Compound, Space group, Theory, Remark, "Energy of mixing ΔE_mix (reference states: RhSn2 and RhPb2, both in space group I4/mcm) [meV atom⁻¹]"
RhSnPb, #46, LAK, doubtful: it includes the strain energy of another functional's geometry, 27.57